With r2SCAN+rVV10, we obtain for Fm-3m HfN(100) on Fm-3m Cu(111), fit 2 a work of separation of 2.69 J/m^2, a shortest nearest-neighbor distance across the interface of 2.39 Å and a contact potential across the interface of -2.73 eV.

With HSE06 with r2SCAN's spin-orbit shift, we obtain for a CdCl₂/ZrSe₃ van der Waals heterostructure a calculated energy gap of ZrSe₃ of 1.22 eV and a calculated energy gap of CdCl₂ of 5.39 eV.

With r2SCAN+rVV10, we obtain for an Al(100) (Fm3̄m)/SrMoO₄(001) (I4₁/a) junction (remark: this method failed a lab check: work of separation) a work of separation of 0.908 J/m^2.

With r2SCAN+rVV10 with HSE06 band edges, we obtain for C2/c GdNbO4(010) on Pnma GeSe(001) (remark: 4f levels left out) a hole barrier from GdNbO₄ into GeSe of -3.15 eV and an electron barrier from GeSe into GdNbO₄ of 0.709 eV.

With r2SCAN+rVV10, we obtain for a Sn(100) (I4₁/amd)/InP(110) (F4̄3m) junction a shortest nearest-neighbor distance across the interface of 2.64 Å and an interface dipole Δ of -0.629 eV.

With r2SCAN, we obtain for MoSi2 on InGaP2(110) a γ_int of 1.71 J/m^2.

With r2SCAN+rVV10 with HSE06 band edges, we obtain for YF₃(101) (Pnma) on top of KYS₂(0001) (R3̄m) a hole barrier from YF₃ into KYS₂ of -4.92 eV and an electron barrier from KYS₂ into YF₃ of 2.15 eV.

Calculations on an Ag₃PS₄(010) (Pmn2₁)/TeO₂(110) (P4₁2₁2) junction with r2SCAN+rVV10 yield a work of separation of 0.329 J/m^2, a shortest nearest-neighbor distance across the interface of 2.42 Å and an interface dipole Δ of 0.740 eV.